Calculated properties

V2CSi in R-3m, +0.75% biaxial strain in the (0001) plane by PBEsol -> average volume per atom 11 Å³ per atom
Hf$_{2}$ZrC$_{3}$ in P$\bar{3}$m1 by SevenNet-l3i5 (machine-learned potential) -> average volume per atom 13 Å³ per atom
BaCd2P2 in P-3m1, -1.6% biaxial strain in the (0001) plane by CHGNet 0.3.0 (machine-learned potential) -> average volume per atom 26 Å³ per atom
Ga3Al2Sb5 in I-4m2 by PET-OMAD-S (machine-learned potential) -> average volume per atom 29 Å³ per atom
CoPd$_{2}$NiGe$_{4}$ in Pm, P = 3 GPa by MACE-MPA-0 (machine-learned potential) -> average volume per atom 15 Å³ per atom
Li$_{2}$VBiO$_{6}$ in R3 by PBEsol -> average volume per atom 11 Å³ per atom
Ba$_{2}$TiSnO$_{6}$ in P4/mmm by optB88-vdW -> average volume per atom 14 Å³ per atom
Pt$_{3}$Rh in Cmmm by PET-OMAD-S (machine-learned potential) -> average volume per atom 15 Å³ per atom